formula & space group & theory & remark & computed band gap [eV] & experiment \\
\hline
bct Si & I4/mmm, no. 139 & HSE & - & 0.80 & Si (Fd-3m): band gap = 1.1 eV (bulk) \\
Ba2RuInO6 & Fm-3m & PBEsol+DMFT & not the ground state & 1.26 & - \\